crystal, case, method, remark, "N-H bond distance, charge state 0 [Å]", harmonic-approximation N-H stretch wavenumber ν̃ at q = 0 [cm-1], "anharmonic ν̃(N–H) stretch, charge state 0 [cm-1]", "N-D stretch frequency in the harmonic approximation, charge state 0 [cm-1]", "ν_anh(N-D), charge 0 [cm-1]"
V_O + NH complex near the a-Al₂O₃/a-SiO₂ interface, 1.2 Å from interface 1 on the amorphous Al₂O₃ side, r2SCAN meta-GGA, one site in one model; this method missed its lab check, 1.018, 3421, 3255, 2500, 2411
N on O's site with added H near the interface of amorphous Al2O3 on β-Ga2O3(-201), 1.1 Å into the β-Ga2O3 from interface 1, r2SCAN meta-GGA, one site in one model; this method missed its lab check, 1.022, 3305, 3089, 2415, 2300